Simulation summary

- elemental silicon (Si), substitutional tellurium dopant (Te_{Si}), in its lowest form at each charge: DD-r²SCAN triply degenerate eigenvalue of the elastic dipole tensor (q = 0, > 0 for dilatation of the crystal) 6.7 eV